HfO2 (Pca21), Mn migration by the interstitial mechanism, path: the lowest for long-range travel along one line, charge 0; HSE06 (remark: a change of spin could lower the barrier; a rival form or path lies close; the supercell may bias an open shell's anisotropy; not checked against measurements); lowest eigenvalue of the saddle-point elastic dipole tensor relative to the orientation-averaged ground state (positive for lattice expansion): -2.2 eV; intermediate principal value of the saddle-point elastic dipole tensor relative to the orientation-averaged ground state (positive = expansive): 10.2 eV; ΔP_max, largest principal elastic dipole of the transition state after subtracting the orientation-averaged ground-state dipole (positive for dilatation of the crystal): 19.9 eV
the gas-phase dissociative ionization e⁻ + MoF5(SMe) → MoF5⁺ + SMe + 2 e⁻; ωB97M-V//ωB97X-D3(BJ) (remark: not checked against measurements); thermodynamic energy threshold E_thr at 0 K: 11.31 eV
gas-phase dissociation ZnMe(iPr)⁺ → ZnMe⁺ + iPr; ωB97M-V//ωB97X-D3(BJ) (remark: not checked against measurements); dissociation energy at 0 K: 1.86 eV
otherwise H-terminated 4H-SiC(0001) with bilayer steps, reaction Si2H6(g) → SiH3* + SiH3* (dissociative adsorption) at two neighbouring atoms of a step's edge (bare C and bare C), 2.62 nm² surface cell; r²SCAN+rVV10 (remark: not checked against measurements); product energy referenced to the separated reactants: -3.44 eV
initially bare amorphous InGaZnO4 surface at an adsorbed HBr coverage of 6.0 nm⁻², removal of one surface atom as ZnBr2(g), 1.16 nm² surface cell; RPBE//r²SCAN+rVV10 (remark: not checked against measurements; a rebuilt layer, which a real surface needn't reach; an upper bound; one patch of a glass that a learned potential made); minimum removal energy over the sites sampled, any ligands coming from the surface: 0.49 eV
nickel disilicide (Fm-3m, cubic), Ni interstitial; LAK + defect scattering theory (remark: not checked against measurements; the real crystal may never be dilute in its defects); residual resistivity increase per at.% of defects, dilute limit: 8.35 μΩ cm per at.%
amorphous SiO2 with 4.1 OH per nm², reaction O-H* + PH2(tBu) → O-PH(tBu)* + H2 (PH2(tBu) = (tert-butyl)phosphine), 1.45 nm² cell, gas at 10 Pa; transition-state theory on ωB97M-V//r²SCAN+rVV10 (remark: r2SCAN+rVV10 missed its lab check on sticking probabilities; one patch of a glass that a learned potential made; the slab has a lower form; with estimated vibrations); base-10 logarithm of the per-site net rate in s⁻¹ at 150 °C, assuming no competing reactions: -27.7; base-10 logarithm of the per-site net rate in s⁻¹ at 250 °C, assuming no competing reactions: -22.7; base-10 logarithm of the per-site net rate in s⁻¹ at 350 °C, assuming no competing reactions: -19.2; base-10 logarithm of the per-site net rate in s⁻¹ at 450 °C, assuming no competing reactions: -16.7
RuCp adsorbed on Ru(0001) precovered with 3.9 N per nm², 1.02 nm² cell; optB88-vdW//rev-vdW-DF2 (remark: the same calculation in rev-vdW-DF2 missed its lab check on clean surfaces; the search may have missed a lower arrangement of the layer); ΔEf (vs. Ru(s), CH4(g), H2(g)): 4.87 eV; ΔΔE_ads vs. clean surface (positive = weaker binding): -0.02 eV
B2 NiAl (Pm-3m), Zr on Al's site; r2SCAN (remark: not checked against measurements); trace of the relaxation volume tensor: 10.5 Å3; formation energy sensitivity to equibiaxial tensile strain in the (001) plane, ∂E_form/∂ε: -83 meV/%; slope of defect formation energy vs. axial tensile strain, uniaxial stress in the [100] direction: -25 meV/%
Si–C bond cleavage in Si(OH)2F-CH2SiH3 (SiC or SiCO cluster model) via acid hydrolysis with H3O⁺ in water, adduct-free direct pathway, 1 M etchant, 3 added explicit waters; PBE0-D3(BJ)/SMD//B3LYP-D4 (remark: this method missed its lab check; the change with temperature is unreliable; probably too high, as the hydronium must stay beside the bond); per-bond log10 TST rate (rate in s⁻¹) for 1 M etchant at T = 80 °C: -13.6; per-bond log10 TST rate (rate in s⁻¹) for 1 M etchant at T = 160 °C: -10.4
heavily doped SiGe (F-43m) with 3.7% substitution of Ge by Sb ([Sb] = 8.7×10²⁰ cm⁻³), long-range-ordered alloy, regularly spaced neutral dopants, constrained to the pristine r2SCAN cell, no SO coupling; HSE06 on r²SCAN geometries (remark: not checked against measurements); εF − εc: 0.270 eV
defect complex of an oxygen vacancy and an added nitrogen atom near the a-Al2O3/a-InGa3Zn2O8 heterointerface, 0.4 angstroms inside the Al2O3 (amorphous) from interface 2; TASK (remark: one site in one model; a metastable level in HSE06; includes a wider rearrangement of the stack; the same calculation in HSE06 missed its lab check); (+1/0) charge transition level above the VBM of amorphous InGa3Zn2O8: 2.37 eV
organosilicate glass (SiCOH) with one methyl group to three Si (modelled as Si30C10O55H30), reaction Si-O + HF → Si-F + H-O of one molecule with one Si-O bond, at one 1.62 Å bond picked as typical, with the attacked Si bonded to 4 O, and the leaving O to 2 Si at an angle of 132° to the bond; PBE0-D3(BJ) on r²SCAN+rVV10 geometries (remark: the glass is a bond-switching model; the highest of 2 saddles); calculated Eg (Γ point, TS): 7.91 eV
CoSi(100) slab with one B atom substituted at the Si site 3.0 Å below its Co/Si-terminated surface; r²SCAN+rVV10 on rescaled rev-vdW-DF2 geometries (remark: the same calculation in rev-vdW-DF2 missed its lab check on pure metals; the slab may have a lower magnetic state); impurity segregation energy, E(this site) − E(same site type 4.4 Å deep): 0.01 eV
a free-standing (-111) film of 6 cation layers cut from monoclinic (P21/c) ZrO2, bare, doped with 1 Si for Zr per 44 Å² cell, dopants in the second cation layer; r²SCAN+rVV10 (remark: not checked against measurements; the k-mesh can miss a band edge); ionisation energy I for the face near the dopant sites: 6.70 eV; E_vac − E_VBM at the far surface: 6.84 eV; electron affinity of the surface near the dopants: 2.79 eV; electron affinity χ on the far side of the film: 2.93 eV; calculated Eg (counting any surface states): 3.91 eV
gas-phase reaction Zr(N(CH3)2)4 + Si(OH)(NH2)3 → Zr(OSi(NH2)3)(N(CH3)2)3 + HN(CH3)2, second reactant: a molecular model of a silanol on nitride; surface modeled: silicon nitride; PW6B95-D3(BJ)//ωB97X-D3(BJ) (remark: not checked against measurements; the new group bends back onto the metal, which a surface may not allow); enthalpy of reaction at 298 K: -91.6 kJ/mol
(001)-cut slab of alpha-PbO2-type SnO2 (Pbcn) with 4 cationic layers and vacuum on both sides, orientation given in the axes of a 4.7 × 5.7 × 5.2 Å cell, both faces clean; r²SCAN+rVV10 (remark: not checked against measurements; it may have no barrier to the lower form; only metastable); ⟨M–O⟩ bond length of 2-coordinated O at the higher-vacuum-level termination: 1.98 Å; average Bader charge of O bonded to 2 cations at the surface with the higher vacuum level: -1.19 e; ⟨M–O⟩ bond length of 3-coordinated O at the higher-vacuum-level termination: 2.13 Å; average Bader charge of O bonded to 3 cations at the surface with the higher vacuum level: -1.27 e
gaseous acac⁺, singlet, rearranged, cation of: the neutral radical of the acetylacetonato ligand; ωB97X-D3(BJ); zero point energy (ZPE): 3.007 eV
gas-phase dissociation BH2(iPr) → BH(iPr) + H; ωB97M-V//ωB97X-D3(BJ) (remark: not checked against measurements); bond dissociation energy at 0 K: 4.49 eV
bare Mo(110) surface, reaction Hf(NMe2)4 → C8H23HfN4* + H* (by C-H scission; Hf(NMe2)4 = tetrakis(dimethylamido)hafnium) at a full inhibitor layer of butanethiol (bound by BuSH → C4H9S* + ½ H2; 5.9 per nm²), less one molecule per cell,, at a gas pressure of 10 Pa, in a 1.54 nm² simulation cell; transition-state theory on rev-vdW-DF2//r²SCAN+rVV10 (remark: not checked against measurements; a higher saddle may lie on the way; a product has no bond to the surface, and might desorb; an unconfirmed saddle; with estimated vibrations); log10(k_rev/s⁻¹) at 250 °C: -4.9
tetragonal (P42/nmc) HfO2 with Sr on 3.12% of the cation sites and compensating vacancies on 1.56% of the O sites, clamped to the polar phase's (111) plane at +1% biaxial strain, in its own lowest orientation, one quasi-random Hf31SrO63 cell; r²SCAN+rVV10 (remark: this method missed its lab check; the tetragonal cell is distorted, and is tetragonal only on average); εr^S (static, mean): 26.9; clamped out-of-plane static dielectric constant, with the fourfold axis tilted about 55° from the normal: 23.5; minimum principal value of the static relative permittivity tensor at fixed strain: 20.6; ε2^S (static, ε1^S ≤ ε2^S ≤ ε3^S, principal values): 25.4; greatest principal value of the static relative permittivity tensor at zero strain change: 34.7
gas-phase dissociation n-C6H14⁺ → CH3CH2CHCH2CH2CH3 + H⁺, parent molecule: hexane; ωB97M-V//ωB97X-D3(BJ) (remark: not checked against measurements); dissociation energy at 0 K: 7.76 eV
gas-phase reaction Si(NHtBu)(OMe)3 → Si(NH2)(OMe)3 + Me2C=CH2; r²SCAN-D4//PBE0-D3(BJ) (remark: not checked against measurements); single-step enthalpy barrier at 298 K: 265.9 kJ/mol
corundum (aluminum oxide), H–Ge defect pair (H(i)–Ge(Al)), charge -1, spin 1/2, about C3 symmetry, nucleus: O with 3 Al at 1.83 to 1.91 Å and 1 Ge at 1.95 Å, 1.95 Å from the atom with the most spin, mean of 3 alike; r²SCAN on HSE06 geometries (remark: in a test radical the isotropic part was over 25% off the all-electron value); isotropic ¹⁷O HFCC: -57.5 MHz; A_dip(¹⁷O) (A∥ = A_iso + 2A_dip): -11.2 MHz